{"formula": "Ge2SSe3", "sg": "P-3m1", "xc": "DFT-LDA", "density of states within about 0.4 eV of the Fermi level [states/eV per atom]": 0.333}
{"formula": "MgTiAg4", "sg": "Cmmm", "xc": "r2SCAN meta-GGA", "density of states within about 0.4 eV of the Fermi level [states/eV per atom]": 0.452}
{"formula": "Ca3SeSi2C", "sg": "Cmmm", "xc": "HSE06 hybrid DFT", "density of states within about 0.4 eV of the Fermi level [states/eV per atom]": 0.133, "highest zone-centre vibration of the computed cell [cm⁻¹]": 1061}
{"formula": "Cd5Sn3Se8", "sg": "R-3m", "case": "ε_biax = -3% in the (0001) plane", "xc": "HSE06 hybrid DFT", "density of states within about 0.4 eV of the Fermi level [states/eV per atom]": 0.119, "energy relative to the unstrained cell [meV/atom]": 13.90, "mean in-plane stress, positive in tension [GPa]": -3.094}
{"formula": "CdO", "sg": "P3221", "case": "on the lattice of HgO", "xc": "PBEsol+D3(BJ)", "density of states within about 0.4 eV of the Fermi level [states/eV per atom]": 0.137}
{"formula": "titanium disilicide (TiSi2)", "sg": "P2_1/m", "xc": "AM05", "density of states within about 0.4 eV of the Fermi level [states/eV per atom]": 0.291}
{"formula": "ordered Sr0.5Ca0.5N2", "sg": "C2", "xc": "optB88-vdW", "density of states within about 0.4 eV of the Fermi level [states/eV per atom]": 0.480}
{"formula": "LuTi2Co3", "sg": "P4/mmm", "xc": "DFT (PBEsol)", "density of states within about 0.4 eV of the Fermi level [states/eV per atom]": 0.908, "spin polarisation near the Fermi level [%]": -2.12, "largest spin moment on one atom [μB]": 0.245}
{"formula": "FeIr3", "sg": "P4/mmm", "xc": "DFT (PBEsol)", "density of states within about 0.4 eV of the Fermi level [states/eV per atom]": 1.087, "largest spin moment on one atom [μB]": 2.296}
{"formula": "SrAgAs", "sg": "P-6m2", "xc": "r²SCAN+D3(BJ)", "density of states within about 0.4 eV of the Fermi level [states/eV per atom]": 0.142}
{"formula": "Ca2Cu2AsSb", "sg": "Amm2", "xc": "DFT (PBEsol)", "density of states within about 0.4 eV of the Fermi level [states/eV per atom]": 0.250}
{"formula": "Zn2YSi2", "sg": "P4/mmm", "xc": "r²SCAN-L", "density of states within about 0.4 eV of the Fermi level [states/eV per atom]": 0.302}